{"formula": "cubic CsSbO₃", "sg": "Fd3̄m, no. 227", "xc": "r2SCAN+rVV10", "formation energy [eV/atom]": -1.67}
{"formula": "tetragonal Ta₂CN", "sg": "P4/mmm, no. 123", "xc": "r²SCAN", "Ep,mid/Ep,max of the three principal plasma energies": 1, "flat-surface absorptance averaged over the solar spectrum [%]": 16, "visible light transmittance of a film 10 nm thick [%]": 36, "quasi-static Q_LSPR (−ε1/ε2) at 633 nm": 2.66, "spectral reflectance at 633 nm [%]": 87, "ΔR between polarizations at 633 nm [points]": 7}
{"formula": "tetragonal In₂Ga(332) slab", "sg": "I4/mcm, no. 140", "xc": "r2SCAN+rVV10", "surface formation energy [J m-2]": 0.57}
{"formula": "orthorhombic La₄Ga₆O₁₅(110) slab", "sg": "Ima2, no. 46", "xc": "r²SCAN", "remark": "perhaps lowered by a distortion", "surface formation energy [J m-2]": 1.35}
{"formula": "Sc9Sn3N2", "sg": "P-3m1", "xc": "r²SCAN", "remark": "the magnetic order is undecided", "magnetization M [μB per atom]": 0.29}
{"formula": "rhombohedral Ni₃AlO₆", "sg": "R3, no. 146", "xc": "r2SCAN, harmonic", "minimum optical phonon frequency at q = 0 (r2SCAN, imaginary given as negative) [cm⁻¹]": 199, "highest Γ-point phonon frequency without LO-TO splitting (r2SCAN) [cm⁻¹]": 654, "lowest r2SCAN vibrational frequency among modes that double the unit cell (negative for an imaginary mode) [cm⁻¹]": 107, "highest lattice vibrational frequency from the r2SCAN meta-GGA [cm⁻¹]": 666}
{"formula": "FeTiSbO6", "sg": "P42nm", "xc": "r2SCAN+U", "B0 [GPa]": 215}
{"formula": "ScNi3Si2", "sg": "Pmmn", "xc": "r²SCAN", "theoretical density [g/cm^3]": 5.89, "energy relative to competing phases [meV per atom]": 19, "atomization energy per atom [eV/atom]": 5.30, "DOS at EF [per eV per atom]": 0.60}
{"formula": "cubic Cr₄SiSe₈", "sg": "F4̄3m, no. 216", "xc": "HSE", "calculated band gap [eV]": 0.76}
{"formula": "orthorhombic Ag₃SbS₄", "sg": "Pmn2₁, no. 31", "xc": "r²SCAN", "formation energy [eV/atom]": -0.18}
{"formula": "tetragonal Tb₂O₂Te", "sg": "I4/mmm, no. 139", "xc": "Meep, on r2SCAN with the gap of HSE06", "extinction ratio of the wire grid at 248 nm [dB]": 44.8, "WGP transmittance at 248 nm [%]": 39}
{"formula": "orthorhombic Cu₂CdSiTe₂Se₂", "sg": "Fmm2, no. 42", "xc": "r2SCAN+rVV10", "aa component of the lattice thermal conductivity tensor at 300 K (BTE with r2SCAN force constants) [W/m-K]": 3.44, "r2SCAN lattice thermal conductivity κL in the b direction at 300 K from the phonon Boltzmann equation [W/m-K]": 3.35, "lattice contribution to the c-axis thermal conductivity at 300 K from Boltzmann transport theory at the r2SCAN level [W/m-K]": 2.79, "Λ50 at 300 K (phonon BTE, r2SCAN) [nm]": 98.9, "direction-averaged phonon thermal conductivity of the isotopically pure crystal at 300 K from the Boltzmann transport equation with r2SCAN [W/m-K]": 3.22, "four-phonon scattering fraction for heat-carrying modes at 300 K from the Boltzmann transport equation with r2SCAN [%]": 17.1}
{"formula": "tetragonal YbNi₄P₂(110) slab", "sg": "P4₂/mnm, no. 136", "case": "no spin", "xc": "r²SCAN", "surface formation energy [J m-2]": 1.83}
{"formula": "hexagonal ScAl₂B₆", "sg": "P6/mmm, no. 191", "xc": "r²SCAN", "elastic shear modulus [GPa]": 149, "Young's modulus of elasticity [GPa]": 358}
{"formula": "tetragonal Zr₃Ru(110) slab", "sg": "I4̄2m, no. 121", "xc": "r²SCAN", "surface formation energy [J m-2]": 1.71}
{"formula": "orthorhombic BaYCuTe₃(001) slab", "sg": "Cmcm, no. 63", "xc": "r²SCAN", "surface formation energy [J m-2]": 0.45}
{"formula": "hexagonal Ba₃IrN₃(101̄0) slab", "sg": "P6₃/m, no. 176", "xc": "r2SCAN+rVV10", "vacuum work function [eV]": 2.29}
{"formula": "tetragonal AgCd₂InSe₄", "sg": "I4̄2m, no. 121", "xc": "r2SCAN+rVV10", "electron DOS mass [mₑ]": 0.08, "hole DOS mass [mₑ]": 0.80, "smallest splitting between the lowest and next conduction bands near the conduction band minimum [eV]": 2.26, "m*e along the lightest axis [mₑ]": 0.08, "m*e along the heaviest axis [mₑ]": 0.09, "magnitude of the exchange splitting of the conduction band edge [eV]": 0.00}
{"formula": "orthorhombic Y₄BiS₂", "sg": "Cmcm, no. 63", "xc": "r²SCAN", "B0 [GPa]": 78}
{"formula": "orthorhombic NiRhB(013) slab", "sg": "Pnma, no. 62", "case": "no spin", "xc": "r²SCAN", "vacuum work function [eV]": 4.95}
{"formula": "Lu2GeTe", "sg": "R-3m", "xc": "r²SCAN", "theoretical density [g/cm^3]": 8.81, "energy relative to competing phases [meV per atom]": -47, "atomization energy per atom [eV/atom]": 4.96, "DOS at EF [per eV per atom]": 0.10}
{"formula": "AgAlTe2", "sg": "I-42d", "case": "temperature: 300, grain: 20", "xc": "Boltzmann equation in PBEsol", "average phonon thermal conductivity at 300 K from Boltzmann transport with the PBEsol functional [W/m-K]": 2.14, "lattice thermal conductivity along the least conductive direction at 300 K (BTE, PBEsol) [W/m-K]": 2.03, "lattice thermal conductivity anisotropy κ_max/κ_min at 300 K (PBEsol, BTE)": 1.08, "PBEsol-BTE average phonon linewidth normalized by frequency at 300 K [%]": 2.31, "interband tunnelling share of κ_lat at 300 K (Boltzmann equation, PBEsol functional) [%]": 3.79, "average lattice thermal conductivity for a grain size of 20 nm at 300 K (BTE, PBEsol) [W/m-K]": 0.76}
{"formula": "monoclinic Sc₆Zr₂N", "sg": "C2/c, no. 15", "xc": "r²SCAN", "formation energy [eV/atom]": -0.44}
{"formula": "monoclinic Y₄Ga₂O₉", "sg": "P2₁/c, no. 14", "xc": "r²SCAN", "magnetization M [μB per atom]": 0.00}
{"formula": "cubic Cu₃GeH", "sg": "Pm3̄m, no. 221", "xc": "r2SCAN+rVV10", "atomic volume [Å³ per atom]": 10.5}
{"formula": "tetragonal ordered ZnGe₀.₅Si₀.₅P₂", "sg": "I4̄, no. 82", "xc": "r2SCANh", "εs": 11.1}
{"formula": "tetragonal Ti₃ZnN", "sg": "P4/mbm, no. 127", "xc": "r²SCAN", "atomic volume [Å³ per atom]": 13.6}
{"formula": "tetragonal In₂BiP", "sg": "I4̄2d, no. 122", "xc": "HSE06+D3", "magnetization M [μB per atom]": 0.00}
{"formula": "orthorhombic La₂Fe₂Te₅(041) slab", "sg": "Cmc2₁, no. 36", "xc": "r²SCAN", "remark": "may be polar", "surface formation energy [J m-2]": 0.44}
{"formula": "monoclinic KCaBiCl₆", "sg": "P2₁, no. 4", "case": "temperature: 900, bands: hse06, carriers: electrons, doping: 19", "xc": "AMSET without the carriers' screening of phonons (r2SCAN's bands fitted to HSE06's, with spin-orbit coupling)", "electron mobility at 900 K (AMSET) [cm2/V·s]": 0.0, "AMSET-calculated n-type mobility at 900 K along the axis with the second-highest mobility [cm2/V·s]": 0.0, "polar optical phonon (POP) fraction of intrinsic electron scattering at 900 K [%]": 93, "inverse electron lifetime due to polar phonons in the impurity-free crystal at 900 K [per ps]": 2381.2, "μn from AMSET at 900 K and 10¹⁹ electrons/cm³ [cm2/V·s]": 0.0, "n-type electrical conductivity from AMSET at a carrier density of 10¹⁹ cm⁻³ and T = 900 K [S/cm]": 0.00}
{"formula": "cubic Laves phase GdRh₂", "xc": "r²SCAN", "highest magnetic moment on any atom [μB]": 7.13, "saturation magnetisation μ_0M_s [T]": 1.54, "abs((N_↑ − N_↓)/(N_↑ + N_↓)) at EF [%]": 5, "energetic preference for ferromagnetism over the lowest-lying alternative ordering [meV per magnetic atom]": 17, "experimental value": "saturation moment per atom 2.27 μB (cubic Laves)"}
{"formula": "monoclinic Tl₂Sb₃Te₆", "sg": "C2/m, no. 12", "xc": "r2SCAN+rVV10", "plasma frequency along the a axis [eV]": 2.42, "plasma frequency ωp along b [eV]": 2.77, "plasma frequency ωp along c [eV]": 2.53, "plasma frequency maximized over polarization directions [eV]": 2.77}